formula & symmetry & case & theory & remark & result \\
\hline
NbCd$_{3}$ & #221 & - & N12 & - & lowest q = 0 optical phonon frequency ν$_{opt}$ (minus sign if imaginary) 102.5 1/cm \\
HfNb3Si2C6 & P3m1 & - & MACE-MPA-0 (machine-learned potential) & - & lowest q = 0 optical phonon frequency ν$_{opt}$ (minus sign if imaginary) 43.83 1/cm \\
MgTi$_{5}$ & #187 & P = 10 GPa & r²SCAN & - & lowest q = 0 optical phonon frequency ν$_{opt}$ (minus sign if imaginary) 44.81 1/cm \\
Be2CuAlTe4 & I-42m & - & r²SCAN & - & lowest q = 0 optical phonon frequency ν$_{opt}$ (minus sign if imaginary) 79.72 1/cm; mean electronic dielectric constant ε$_{∞}$ 7.648; zero-frequency electronic refractive index (directional average) 2.765; refractive index difference n$_{e}$ − n$_{o}$ 0.006 \\
MoPt & #51 & [001] axis strained uniaxially by -1% & MEAM (force field) & - & lowest q = 0 optical phonon frequency ν$_{opt}$ (minus sign if imaginary) 84.07 1/cm \\
pyrite-type PbO$_{2}$ & #205 & - & r²SCAN & - & lowest q = 0 optical phonon frequency ν$_{opt}$ (minus sign if imaginary) 28.39 1/cm \\
VFe2Rh & I4/mmm & - & MACE-MPA-0 (machine-learned potential) & - & lowest q = 0 optical phonon frequency ν$_{opt}$ (minus sign if imaginary) 133.2 1/cm \\
LiTaSe3 & R3c & - & GGA-PBEsol & doubtful: the cells may differ in a second way, such as a distortion that only some of them made, so their differences needn't come from the stated change & lowest q = 0 optical phonon frequency ν$_{opt}$ (minus sign if imaginary) 45.11 1/cm; mean electronic dielectric constant ε$_{∞}$ 21.19 \\
TiVNb$_{6}$ & #123 & - & PET-MAD-S 1.6 (machine-learned potential) & - & lowest q = 0 optical phonon frequency ν$_{opt}$ (minus sign if imaginary) 101.7 1/cm \\
L12-ordered CoPt$_{3}$ & - & +1.5% equibiaxial strain in (001) & r²SCAN & - & lowest q = 0 optical phonon frequency ν$_{opt}$ (minus sign if imaginary) 105.2 1/cm \\
MgCdZnTeO6 & R3 & - & SevenNet-l3i5 (machine-learned potential) & - & lowest q = 0 optical phonon frequency ν$_{opt}$ (minus sign if imaginary) 110.3 1/cm \\
Ba$_{3}$Ga$_{2}$O$_{6}$ & #139 & - & GGA-PBEsol & - & lowest q = 0 optical phonon frequency ν$_{opt}$ (minus sign if imaginary) 65.71 1/cm; mean electronic dielectric constant ε$_{∞}$ 4.734; zero-frequency electronic refractive index (directional average) 2.176 \\